amorphous gallium zinc oxide with an atomic Ga:Zn ratio of 1:5, O atom (bonded to 1 Ga and 2 Zn; 2.96 Å from the defect) at interstitial H (charge -1; as H on metal; nearest metals Zn at 1.7 Å, Zn at 2.0 Å, Zn at 2.4 Å, Zn at 2.5 Å and Zn at 2.9 Å)
functional: r2SCAN
remark: not checked against measurements; a learned potential made the glass; usually not the lowest form at this charge; without the cell's charged background, about 0.2 eV higher per unit of positive charge; with the core hole its sign may differ
initial-state O 1s core-level binding energy shift relative to the O average in the defect-free film: -0.21 eV
O 1s binding energy shift in the initial-state approximation, relative to the same atom without the defect: -0.11 eV

amorphous In-Ga-Zn oxide (In:Ga:Zn = 5:1:6), O atom (bonded to 1 In, 1 Ga and 2 Zn; 3.01 Å from the defect) at an O vacancy holding one H (charge -1; as H on metal; the missing O was bonded to 4 Zn; nearest metals Zn at 1.8 Å, Zn at 1.9 Å, Zn at 2.1 Å, Zn at 2.1 Å and Ga at 3.5 Å)
functional: r2SCAN
remark: not checked against measurements; a learned potential made the glass; it may ionize in a larger cell; metals trap two of the electrons, and in HSE06 such forms are almost never as stable as charge +1; without the cell's charged background, about 0.2 eV higher per unit of positive charge; with the core hole its sign may differ
initial-state O 1s core-level binding energy shift relative to the O average in the defect-free film: 0.35 eV
O 1s binding energy shift in the initial-state approximation, relative to the same atom without the defect: -0.10 eV

amorphous gallium zinc oxide with an atomic Ga:Zn ratio of 1:1, O atom (bonded to 2 Ga and 1 Zn; 3.06 Å from the defect) at an O vacancy (charge 0; the missing O was bonded to 2 Ga and 1 Zn; nearest metals Ga at 1.5 Å, Ga at 1.6 Å, Zn at 2.3 Å, Zn at 3.3 Å and Ga at 3.6 Å)
functional: r2SCAN
remark: not checked against measurements; a learned potential made the glass; with the core hole its sign may differ
initial-state O 1s core-level binding energy shift relative to the O average in the defect-free film: 0.35 eV
O 1s binding energy shift in the initial-state approximation, relative to the same atom without the defect: 0.23 eV

amorphous mixed oxide of indium, gallium and zinc in the atomic proportions 2:1:3, O atom (bonded to 2 In and 2 Zn; 3.80 Å from the defect) at an O vacancy holding one H (charge -1; as H on metal; the missing O was bonded to 3 In and 1 Zn; nearest metals In at 2.0 Å, Zn at 2.4 Å, In at 2.4 Å, In at 2.5 Å and Zn at 2.9 Å)
functional: r2SCAN
remark: not checked against measurements; a learned potential made the glass; metals trap two of the electrons, and in HSE06 such forms are almost never as stable as charge +1; includes a lasting rearrangement of the glass; without the cell's charged background, about 0.2 eV higher per unit of positive charge; with the core hole its sign may differ
initial-state O 1s core-level binding energy shift relative to the O average in the defect-free film: -0.23 eV
O 1s binding energy shift in the initial-state approximation, relative to the same atom without the defect: 0.08 eV

amorphous In-Ga-Zn oxide (In:Ga:Zn = 3:1:1), O atom (bonded to 3 In and 1 Zn; 3.60 Å from the defect) at interstitial H (charge -1; as H on metal; nearest metals In at 1.9 Å, In at 2.2 Å, Ga at 2.8 Å, Zn at 2.9 Å and In at 2.9 Å)
functional: r2SCAN
remark: not checked against measurements; a learned potential made the glass; usually not the lowest form at this charge; without the cell's charged background, about 0.2 eV higher per unit of positive charge; with the core hole its sign may differ
initial-state O 1s core-level binding energy shift relative to the O average in the defect-free film: -0.58 eV
O 1s binding energy shift in the initial-state approximation, relative to the same atom without the defect: -0.25 eV

amorphous indium zinc oxide with an atomic In:Zn ratio of 1:2, O atom (bonded to 1 In and 3 Zn; 3.02 Å from the defect) at an O vacancy (charge 0; the missing O was bonded to 2 In and 1 Zn; nearest metals Zn at 1.6 Å, In at 1.7 Å, In at 1.8 Å, In at 3.3 Å and Zn at 3.6 Å)
functional: r2SCAN
remark: not checked against measurements; a learned potential made the glass; with the core hole its sign may differ
initial-state O 1s core-level binding energy shift relative to the O average in the defect-free film: -0.41 eV
O 1s binding energy shift in the initial-state approximation, relative to the same atom without the defect: 0.11 eV

amorphous In-Ga oxide (In:Ga = 1:5), O atom (bonded to 3 Ga; to 2 Ga without the defect; 3.96 Å from the defect) at interstitial H (charge +1; as a hydroxyl; nearest metals Ga at 2.4 Å, Ga at 2.5 Å, Ga at 2.9 Å, In at 3.0 Å and Ga at 3.1 Å)
functional: r2SCAN
remark: not checked against measurements; a learned potential made the glass; includes a lasting rearrangement of the glass; without the cell's charged background, about 0.2 eV higher per unit of positive charge; with the core hole its sign may differ
initial-state O 1s core-level binding energy shift relative to the O average in the defect-free film: 0.36 eV
O 1s binding energy shift in the initial-state approximation, relative to the same atom without the defect: 1.02 eV

amorphous In-Ga-Zn oxide (In:Ga:Zn = 2:3:1), O atom (neighbours In at 2.04 Å (which has 5 O), In at 2.10 Å (6 O), In at 2.34 Å (4 O); 1.99 Å from the defect) at an O vacancy holding one H (charge -1; as H on metal; the missing O was bonded to 3 In and 1 Ga; nearest metals Ga at 2.0 Å, In at 2.3 Å, In at 2.3 Å, In at 2.4 Å and Ga at 2.8 Å)
functional: r2SCAN
remark: not checked against measurements; a learned potential made the glass; it may ionize in a larger cell; metals trap two of the electrons, and in HSE06 such forms are almost never as stable as charge +1; includes a lasting rearrangement of the glass; without the cell's charged background, about 0.2 eV higher per unit of positive charge; with the core hole its sign may differ
initial-state O 1s core-level binding energy shift relative to the O average in the defect-free film: -0.66 eV
O 1s binding energy shift in the initial-state approximation, relative to the same atom without the defect: -0.88 eV

amorphous In-Ga-Zn oxide (In:Ga:Zn = 1:4:1), O atom (bonded to 1 In and 2 Ga; 3.01 Å from the defect) at an O vacancy holding two H (charge +2; as one H on metal and a hydroxyl; the missing O was bonded to 1 In, 1 Ga and 1 Zn; nearest metals Ga at 2.1 Å, Zn at 2.2 Å, In at 2.7 Å, Ga at 2.8 Å and Zn at 3.1 Å)
functional: r2SCAN
remark: not checked against measurements; a learned potential made the glass; without the cell's charged background, about 0.2 eV higher per unit of positive charge; with the core hole its sign may differ
initial-state O 1s core-level binding energy shift relative to the O average in the defect-free film: -0.03 eV
O 1s binding energy shift in the initial-state approximation, relative to the same atom without the defect: 0.32 eV

amorphous indium gallium oxide with an atomic In:Ga ratio of 1:2, O atom (bonded to 2 In and 1 Ga; 2.38 Å from the defect) at interstitial H (charge -1; as a hydroxyl; nearest metals Ga at 2.4 Å, Ga at 2.5 Å, Ga at 2.8 Å, In at 2.9 Å and In at 3.2 Å)
functional: r2SCAN
remark: not checked against measurements; a learned potential made the glass; metals trap two of the electrons, and in HSE06 such forms are almost never as stable as charge +1; includes a lasting rearrangement of the glass; without the cell's charged background, about 0.2 eV higher per unit of positive charge; with the core hole its sign may differ
initial-state O 1s core-level binding energy shift relative to the O average in the defect-free film: -0.56 eV
O 1s binding energy shift in the initial-state approximation, relative to the same atom without the defect: -0.05 eV

amorphous In-Ga oxide (In:Ga = 3:1), O atom (bonded to 2 In and 2 Ga; 2.95 Å from the defect) at interstitial H (charge -1; as a hydroxyl; nearest metals Ga at 2.3 Å, Ga at 2.4 Å, In at 2.8 Å, In at 3.0 Å and In at 3.1 Å)
functional: r2SCAN
remark: not checked against measurements; a learned potential made the glass; it may ionize in a larger cell; metals trap two of the electrons, and in HSE06 such forms are almost never as stable as charge +1; without the cell's charged background, about 0.2 eV higher per unit of positive charge; with the core hole its sign may differ
initial-state O 1s core-level binding energy shift relative to the O average in the defect-free film: 0.56 eV
O 1s binding energy shift in the initial-state approximation, relative to the same atom without the defect: -0.11 eV

amorphous In-Ga-Zn oxide (In:Ga:Zn = 3:1:2), O atom (bonded to 1 In, 1 Ga and 1 Zn; 2.84 Å from the defect) at an O vacancy holding two H (charge +2; as one H on metal and a hydroxyl; the missing O was bonded to 4 In; nearest metals In at 2.1 Å, In at 2.3 Å, In at 2.3 Å, In at 2.6 Å and Ga at 3.5 Å)
functional: r2SCAN
remark: not checked against measurements; a learned potential made the glass; without the cell's charged background, about 0.2 eV higher per unit of positive charge; with the core hole its sign may differ
initial-state O 1s core-level binding energy shift relative to the O average in the defect-free film: 0.07 eV
O 1s binding energy shift in the initial-state approximation, relative to the same atom without the defect: 0.36 eV